Calculated properties

Formula  Space group  Case  Theory  Remark  Result
La₃YSe₆  P2₁/c  V_Se center, 4e site (0.26, 0.68, 0.08)  r²SCAN+rVV10 with HSE06 band edges  -  number of unpaired electrons per defect of charge +2 0.00; number of unpaired electrons per defect of charge +1 1; number of unpaired electrons per defect of charge -1 1
brannerite-type cadmium metavanadate  -  Cl_O center, site multiplicity 4, Wyckoff letter i, coordinates 0.33, 0, 0.87  r²SCAN with HSE06 band edges  further charges may be stable  number of unpaired electrons per defect of charge +1 0.00; number of unpaired electrons per defect of charge 0 1
magnesium metasilicate (MgSiO₃)  Pbca  P_Si center, 8c lattice site at (0.05, 0.73, 0.66) in reduced coordinates  r²SCAN with HSE06 band edges  -  number of unpaired electrons per defect of charge +1 0.00; number of unpaired electrons per defect of charge 0 1; number of unpaired electrons per defect of charge -1 0.00
AgSnO(AsO₄)  C2/c  Mo_As center  r²SCAN with HSE06 band edges  further charges may be stable  number of unpaired electrons per defect of charge +1 0.00; number of unpaired electrons per defect of charge 0 1